Calculated properties

At the DFT (r2SCAN) level, Sb_{Te} (site 4 of 4) in Ge7S2SeTe4 (Cm) (1 out of 12) (remark: doubtful: it relaxed to a cell whose proportions differ from the given one's by over 8%) shows a substitution energy of 1.13 eV. According to DFT (r2SCAN), Gd2S3-type Sc2O3(100) surface (5.6 Å slab) has an electron affinity of 3.05 eV. According to hybrid DFT (HSE06), Rh2Pt(001) surface (I4/mmm) (11.5 Å slab) has a computed band gap of 0.00 eV. According to DFT (r2SCAN), a neutral N interstitial in Ca6Ge2O (P21/c) (36-atom cell) has a largest spin moment on one atom of 0.022 μB. At the DFT (r2SCAN) level, Ti3V3Pb2O (P1) shows a density of 8.642 g/cm³, a mean distance to the nearest neighbour of 2.231 Å, a lattice constant a of 4.630 Å, a lattice constant b of 5.771 Å, a lattice constant c of 5.809 Å and a mean distance from Ti to its nearest neighbour of 2.095 Å. According to optPBE-vdW, P_{Si} (site 4 of 4) in WSi4C5 (R3m) (1 out of 16) (remark: doubtful: it includes the strain energy of another functional's geometry) has a substitution energy of 0.69 eV. At the hybrid DFT (HSE06) level, the (010) surface of CsK4H5 (C2/m) (8.1 Å film) shows an ionization potential of 3.93 eV. According to r²SCAN+SOC, HfTi4Se8Te2 (P-3m1) has a density of states within about 0.4 eV of the Fermi level of 0.377 states/eV per atom. At the DFT (r2SCAN) level, the (001) surface of MgRh2Si (Cmcm) (17.5 Å film) shows a mean distance to the nearest neighbour of 2.440 Å, a distance between the film's outermost nuclei of 16.68 Å and a shortest distance between two atoms of 2.272 Å. At the DFT (PBEsol) level, Sc4O (Pm-3m) shows a density of states within about 0.4 eV of the Fermi level of 1.368 states/eV per atom. At the hybrid DFT (HSE06) level, Cs2TiF4Cl2(010) surface (C2/m) (10.3 Å slab) shows a computed band gap of 4.78 eV. According to HSE12s, S_{Se} (next to 3 In and 1 Mg) in MgMnIn4Se8 (R3m) (1 out of 16) (remark: not the ground state) has a net spin moment of the cell of 10 μB and a largest spin moment on one atom of 4.650 μB. According to DFT (PBEsol), Sr4RhAg2(110) surface (C2/m) (13.2 Å slab) has a computed band gap of 0.00 eV. According to HSE12, NbAu2 (P6/mmm) has a density of states within about 0.4 eV of the Fermi level of 0.232 states/eV per atom. According to DFT (r2SCAN), Ge substituting for Ga in AgCd2GaSe4 (Pm) (1 in 4) has a lattice constant a of 6.939 Å, a lattice constant b of 4.309 Å, a lattice constant c of 7.319 Å, a mean distance from the doped site to its 4 nearest neighbours of 2.696 Å and a change in volume per atom of 0.439 %. At the r²SCAN+D3(BJ) level, Lu6In2S7O5 (P1) (remark: doubtful: it includes the strain energy of another functional's geometry) shows an energy of mixing from Lu3InO6 and Lu3InS6 in the R-3 structure of 118.7 meV/atom. At the DFT (PBEsol) level, RuIrCo4(010) surface (Amm2) (6.5 Å slab) shows a density of states within about 0.2 eV of the Fermi level of 1.328 states/eV per atom, a spin polarisation near the Fermi level of -35.94 % and a largest spin moment on one atom of 1.900 μB. At the PET-OMAD-S (machine-learned potential) level, neutral V_{Ge} (site 4 of 13) in ordered Sn0.1875Ge0.8125 (Cm) (Ge-rich limit, 48-atom supercell) shows a defect formation energy of -0.52 eV. According to SG4, Pt2Cu3 (Pm) has a density of states within about 0.4 eV of the Fermi level of 0.584 states/eV per atom. According to DFT (r2SCAN), Sc5CN4(001) surface (I4/m) (4.5 Å slab) has a surface energy of 1.37 J/m². According to DFT (r2SCAN), Ag_{Na} (6-fold site) in Fr2Na3I5 (C2/m) (1 out of 9) has a lattice constant a of 17.50 Å, a lattice constant b of 4.970 Å, a lattice constant c of 12.40 Å, a mean distance from the doped site to its 6 nearest neighbours of 3.204 Å and a change in volume per atom of -1.366 %. At the hybrid DFT (HSE06) level, CaLaCuTe3 (P21/m) shows a computed smallest direct gap of 1.139 eV. At the MACE-MPA-0 (machine-learned potential) level, neutral V_{Mg} in MgP2 (Pna21) (Mg-rich limit, 48-atom supercell) shows a defect formation energy of 1.84 eV. According to BEEF-vdW, Sn substituting for In (site 1 of 4) in In2SeS (P63mc) (1 in 24) (remark: doubtful: it includes the strain energy of another functional's geometry) has a substitution energy of 1.04 eV.